Calculations on CuMn2O5 (#15) with r2SCAN+U yield a mean atoms-in-molecules (AIM) charge on Cu of 1.27 e, a mean atoms-in-molecules (AIM) charge on Mn of 2.02 e and a mean atoms-in-molecules (AIM) charge on O of -1.06 e.

Calculations on cesium tetrathiotungstate (#62) with HSE06 yield a calculated direct band gap of 3.00 eV, a calculated energy gap including spin-orbit interaction of 3.00 eV and a calculated SOC-corrected minimum direct gap of 3.00 eV.